First-principles data

ordered Sn0.125Si0.375Ge0.5C (space group Fmm2, No. 42) was studied in HSE06, where its mean distance from Sn to its 4 nearest neighbours equals 2.116 Å. Within r2SCAN, ordered Ge0.75Sn0.25Pb (space group Cm, No. 8) is found to have a mean distance from Sn to its 4 nearest neighbours of 2.840 Å and a mean distance from Pb to its 4 nearest neighbours of 2.868 Å. ordered Ag2ZnSn0.5Si0.5O4 (space group P1, No. 1) was studied in HSE06, where its mean distance from Sn to its 4 nearest neighbours equals 1.951 Å. ordered CdSnP1.5As0.5 (space group C2, No. 5) was studied in r2SCAN, where its mean distance from Sn to its 4 nearest neighbours equals 2.548 Å. BaAgAlGaSn (space group C2, No. 5) was studied in r2SCAN, where its mean distance from Sn to its 4 nearest neighbours equals 2.860 Å. Within r2SCAN, SnSiO4 (space group Pc) is found to have a mean distance from Sn to its 4 nearest neighbours of 1.946 Å.